[DFT (r2SCAN)] LaIn2Ga (space group P4/mmm): R(450 nm) = 71 %, R(550 nm) = 74 %, R(633 nm) = 74 %, R(650 nm) = 74 %
[DFT (r2SCAN)] Sc3Hf2Sb3 (space group P6_3/mcm): R(450 nm) = 40 %, R(550 nm) = 42 %, R(633 nm) = 42 %, R(650 nm) = 43 %
[DFT (r2SCAN)] Y4Ni4In (space group C2/m): R(450 nm) = 54 %, R(550 nm) = 57 %, R(633 nm) = 60 %, R(650 nm) = 60 %
[DFT (r2SCAN)] Ti6C3O2 (space group C2/m): R(450 nm) = 42 %, R(550 nm) = 52 %, R(633 nm) = 56 %, R(650 nm) = 57 %